SrMn(SeO4)2 (space group R-3), at 300 K | r2SCAN+U | cutoff frequency for 50% of the phonon heat transport in 100 nm grains 58 1/cm | cutoff frequency for 90% of the phonon heat transport in 100 nm grains 234 1/cm
DyVO4 (space group I41/amd), at 300 K | DFT-r2SCAN | cutoff frequency for 50% of the phonon heat transport in 100 nm grains 77 1/cm | cutoff frequency for 90% of the phonon heat transport in 100 nm grains 286 1/cm
CoSc2TiO6 (space group R3), at 300 K | r2SCAN+U | cutoff frequency for 50% of the phonon heat transport in 100 nm grains 100 1/cm | cutoff frequency for 90% of the phonon heat transport in 100 nm grains 225 1/cm
monoclinic Ag2CuMnO4 (space group P2/m), at T = 300 K | r2SCAN+U | cutoff frequency for 50% of the phonon heat transport in 100 nm grains 121 1/cm | cutoff frequency for 90% of the phonon heat transport in 100 nm grains 296 1/cm
rhombohedral cesium iodate (space group R3m), at T = 300 K | DFT-r2SCAN | cutoff frequency for 50% of the phonon heat transport in 100 nm grains 45 1/cm | cutoff frequency for 90% of the phonon heat transport in 100 nm grains 154 1/cm
monoclinic RbBiO2 (space group C2/c), at T = 300 K | DFT-r2SCAN | cutoff frequency for 50% of the phonon heat transport in 100 nm grains 37 1/cm | cutoff frequency for 90% of the phonon heat transport in 100 nm grains 352 1/cm
orthorhombic gallium tantalate (space group Pna21), at T = 300 K | DFT-r2SCAN | cutoff frequency for 50% of the phonon heat transport in 100 nm grains 77 1/cm | cutoff frequency for 90% of the phonon heat transport in 100 nm grains 312 1/cm
tetragonal MgCdSi2As4 (space group I-4), at T = 300 K | DFT-r2SCAN | cutoff frequency for 50% of the phonon heat transport in 100 nm grains 58 1/cm | cutoff frequency for 90% of the phonon heat transport in 100 nm grains 149 1/cm
Sr2Mg2Sb3 (space group C2/m), at 600 K | r2SCAN+rVV10 | cutoff frequency for 50% of the phonon heat transport in 100 nm grains 47 1/cm | cutoff frequency for 90% of the phonon heat transport in 100 nm grains 94 1/cm
orthorhombic Y3BiO7 (space group Cmcm), at T = 300 K | DFT-r2SCAN | cutoff frequency for 50% of the phonon heat transport in 100 nm grains 66 1/cm | cutoff frequency for 90% of the phonon heat transport in 100 nm grains 336 1/cm
α-zirconium oxide phosphate, at T = 600 K | DFT-r2SCAN | cutoff frequency for 50% of the phonon heat transport in 100 nm grains 77 1/cm | cutoff frequency for 90% of the phonon heat transport in 100 nm grains 293 1/cm
triclinic InSe3 (space group P1), at T = 600 K | r2SCAN+rVV10 | cutoff frequency for 50% of the phonon heat transport in 100 nm grains 30 1/cm | cutoff frequency for 90% of the phonon heat transport in 100 nm grains 70 1/cm